Within DFT-r2SCAN, yttrium at the Σ9 (221)[1$\bar{1}$0] symmetric tilt grain boundary in bcc molybdenum (substituting on the most compressed Mo site, one solute atom per 0.89 nm²) (remark: this method missed its lab check) is found to have a segregation energy relative to a substitutional site in bulk Mo (negative = favorable segregation) of 0.50 eV.